Computed values

| Crystal | Theory | Remark | Energy of the transition state relative to the gas-phase reactant [eV] |
|---|---|---|---|
| MoOI4* → MoI4* + O* on the Si-terminated tetragonal MoSi2(112) surface | r2SCAN+rVV10//rev-vdW-DF2 | the same calculation in rev-vdW-DF2 missed its lab check; an earlier saddle may be higher | -4.37 |